Relaxed structures from a DFT study of these cases:
- an N vacancy with added H near the interface of SiO2 on GaN(1-100)
- an N vacancy near the interface of SiO2 on GaN(1-100)

They can include metastable forms and reference structures, such as a clean host or a free molecule. Learned potentials proposed many of the starting structures, and made any amorphous part.

A periodic cell (Ga80H4N80O70Si35), relaxed in r2SCAN:
269
Lattice="12.7344 0 0 0 10.3688 0 -0.7418 0.9081 25.2844" pbc="T T T"
Ga 10.886 2.754 0.622
N 10.845 4.734 0.621
N 4.561 4.861 0.598
Ga 1.381 8.08 0.587
N 1.45 10.069 0.57
Ga 1.386 2.833 0.653
N 7.69 4.647 0.725
N 1.364 4.787 0.656
Ga 7.729 8.043 0.674
Ga 10.927 7.956 0.653
Ga 4.534 8.076 0.737
N 10.838 9.908 0.652
Ga 4.583 2.911 0.769
N 4.61 10.036 0.787
Ga 7.718 2.728 0.934
N 7.686 10.005 0.888
Ga 12.513 0.273 1.478
Ga 12.479 5.469 1.519
N 12.508 2.221 1.563
N 2.969 2.27 1.647
Ga 9.286 5.409 1.627
Ga 2.956 5.517 1.554
Ga 6.138 5.464 1.638
N 6.138 7.405 1.645
N 9.323 7.354 1.625
N 12.55 7.421 1.586
N 2.916 7.458 1.635
Ga 9.329 0.242 1.714
Ga 2.977 0.319 1.653
N 9.381 2.182 1.731
Ga 6.131 0.297 1.804
N 6.094 2.235 1.809
Ga 12.511 2.872 3.4
N 12.51 4.832 3.37
N 2.97 4.859 3.397
Ga 12.529 8.065 3.41
N 12.524 10.024 3.357
Ga 2.963 2.905 3.465
Ga 9.36 2.867 3.517
N 6.138 4.848 3.475
N 9.325 4.817 3.463
Ga 6.146 8.049 3.48
Ga 9.339 8.027 3.454
Ga 2.941 8.075 3.459
N 2.961 10.031 3.462
N 9.343 9.979 3.518
Ga 6.138 2.9 3.578
N 6.139 9.996 3.58
Ga 1.353 0.307 4.336
Ga 1.364 5.487 4.315
Ga 10.942 5.476 4.339
Ga 4.532 0.305 4.418
Ga 7.756 0.284 4.424
Ga 10.959 0.282 4.355
N 7.758 2.239 4.427
N 10.96 2.236 4.391
N 1.361 2.259 4.352
N 4.527 2.257 4.43
Ga 4.537 5.497 4.373
Ga 7.74 5.48 4.385
N 1.359 7.438 4.379
N 4.534 7.441 4.385
N 7.744 7.423 4.39
N 10.951 7.426 4.363
Ga 1.373 2.905 6.184
Ga 4.554 2.912 6.242
Ga 7.762 2.902 6.242
Ga 10.947 2.901 6.21
N 1.385 4.857 6.155
N 4.562 4.862 6.212
N 7.748 4.852 6.214
N 10.942 4.854 6.18
Ga 1.376 8.087 6.206
Ga 4.549 8.085 6.218
Ga 7.748 8.081 6.221
Ga 10.952 8.079 6.199
N 1.372 10.042 6.178
N 4.545 10.035 6.234
N 7.753 10.03 6.246
N 10.95 10.031 6.198
Ga -0.202 0.313 7.111
Ga 2.953 0.319 7.113
Ga 6.145 0.316 7.121
Ga 9.357 0.315 7.113
N -0.204 2.263 7.118
N 2.955 2.269 7.12
N 6.161 2.271 7.137
N 9.358 2.267 7.145
Ga -0.195 5.503 7.088
Ga 2.959 5.503 7.112
Ga 6.162 5.503 7.131
Ga 9.35 5.499 7.106
N 2.959 7.455 7.144
N 6.143 7.452 7.131
N 9.356 7.45 7.109
N -0.197 7.455 7.151
Ga -0.2 2.927 8.937
Ga 2.978 2.926 8.939
N -0.177 4.875 8.907
N 2.972 4.876 8.944
N 9.357 4.878 8.934
Ga 9.361 8.101 8.937
N 2.968 10.05 8.942
N 6.145 10.051 8.939
Ga 6.178 2.936 8.959
Ga 9.356 2.935 8.975
N 6.186 4.884 8.973
Ga -0.176 8.097 8.999
Ga 2.971 8.101 8.983
Ga 6.143 8.1 8.965
N -0.195 10.051 8.953
N 9.34 10.058 8.95
Ga 7.725 0.368 9.823
N 1.385 2.267 9.841
N 4.585 2.274 9.835
Ga 10.972 5.52 9.823
N 7.763 7.457 9.822
Ga 10.933 10.699 9.817
N 7.759 2.322 9.916
N 10.952 2.27 9.877
Ga 1.376 5.538 9.89
Ga 4.57 5.522 9.855
Ga 7.793 5.507 9.906
N 4.547 7.474 9.925
N 10.943 7.481 9.882
Ga 1.406 10.68 9.855
Ga 4.558 10.688 9.859
N 1.422 7.49 9.973
Ga 4.592 2.942 11.637
Ga 1.424 3.04 11.607
N 10.945 4.876 11.58
Ga 7.75 8.161 11.598
N 7.698 10.105 11.616
Ga 10.955 2.991 11.688
N 4.59 4.892 11.661
N 1.343 4.959 11.697
Ga 10.951 8.11 11.724
N 1.392 9.993 11.721
N 4.523 10.044 11.666
N 10.948 10.063 11.697
Ga 7.751 2.97 11.778
N 7.839 4.917 11.789
Ga 4.547 8.105 11.781
Ga 1.428 8.041 11.886
Ga -0.185 10.785 12.318
N 2.99 2.299 12.477
O -0.212 7.415 12.525
N 6.213 7.438 12.543
Ga 9.295 10.728 12.523
N -0.133 2.275 12.565
N 9.379 2.278 12.584
Ga 2.953 5.456 12.625
Ga 6.17 5.476 12.637
N 9.304 7.66 12.616
Ga 6.12 10.653 12.619
N 6.144 2.246 12.693
Ga 9.471 5.63 12.697
Ga 2.985 10.699 12.677
Ga 12.27 5.475 12.937
N 3.037 7.436 13.03
H 9.423 2.534 13.573
Si 3.002 2.897 14.138
O 3.096 4.48 14.127
N 10.687 5.577 14.094
O 5.95 9.636 14.131
O 9.039 10.016 14.145
H 2.888 10.307 14.137
Si 0.194 2.803 14.227
O 0.31 4.37 14.203
O 6.132 4.494 14.182
Si 6.255 8.066 14.186
Si 9.1 8.422 14.236
Si 5.859 2.924 14.319
O 1.641 2.239 14.749
O 4.387 2.374 14.787
Si 3.52 7.51 14.813
O 7.717 7.756 14.804
O 5.107 7.124 14.85
O 11.755 2.025 15.038
O 10.336 8.083 15.177
O 6.8 2.253 15.422
Si 10.772 6.534 15.444
O 2.669 6.485 15.741
O 3.578 8.916 15.655
O 12.234 6.74 16.126
Si 11.551 2.202 16.638
O 9.71 6.006 16.551
O 8.396 3.759 16.702
Si 7.361 2.554 16.894
O 10.953 3.666 16.905
O 10.648 0.992 17.203
Si 9.659 4.563 17.238
O 8.025 1.149 17.3
O 0.281 2.172 17.3
Si 3.803 9.054 17.27
Si 2.713 6.292 17.373
Si -0.093 7.254 17.599
O 0.267 8.846 17.658
O 2.628 10.088 17.695
O 3.32 4.901 17.949
O 3.628 7.543 17.872
O 5.193 9.576 17.945
O 1.222 6.39 17.98
O 6.372 3.037 18.069
Si 9.345 0.878 18.16
O 11.439 6.995 18.632
Si 1.33 9.667 18.57
O 9.661 4.92 18.809
O 9.218 9.796 18.803
Si 0.546 2.173 18.895
O 1.781 3.117 19.211
O 9.45 2.07 19.267
Si 3.107 3.997 19.294
O 0.758 10.988 19.299
Si 10.182 6.349 19.391
O 8.906 7.334 19.446
Si 5.86 2.591 19.538
O 4.304 2.961 19.534
Si 5.6 9.865 19.515
O 6.084 1.017 19.709
O 11.996 2.78 19.658
O 1.869 8.642 19.683
Si 8.544 8.831 19.911
O 6.918 8.995 19.964
Si 10.635 2.283 20.365
O 4.248 9.7 20.423
O 3.012 4.92 20.616
O 6.612 3.285 20.807
O 10.921 0.82 20.942
O 10.705 5.958 20.866
Si 2.97 8.772 20.854
O 3.673 7.376 21.133
O 5.534 5.605 21.158
O 9.337 9.122 21.314
O 8.296 5.185 21.425
O 10.198 3.357 21.476
Si 3.962 5.864 21.501
Si 6.776 4.667 21.632
Si 9.868 4.91 21.756
O 12.032 8.947 21.802
Si 10.688 9.873 21.834
O 2.047 9.214 22.093
Si 0.577 9.31 22.769
O 3.554 5.696 23.079
O 0.304 10.9 23.081
O 6.64 4.681 23.252
O 10.352 5.29 23.262
O 10.54 10.421 23.344
O 2.62 0.931 23.811
O 8.213 11.059 23.807
O 5.428 11.103 23.86
O 8.282 6.617 23.995
O 5.632 6.869 24.118
O 0.572 8.459 24.138
Si 1.082 1.321 24.227
Si 9.74 1.051 24.294
O 0.773 2.885 24.334
Si 6.89 5.891 24.284
Si 9.86 6.4 24.32
Si 4.038 6.615 24.318
O 10.077 2.616 24.389
O 10.473 7.863 24.413
H 7.062 8.763 24.45
Si 6.862 1.186 24.529
Si 4.026 1.334 24.468
O 4.084 2.928 24.513
O 3.445 8.088 24.461
O 6.978 2.754 24.664
H 0.628 6.048 24.978
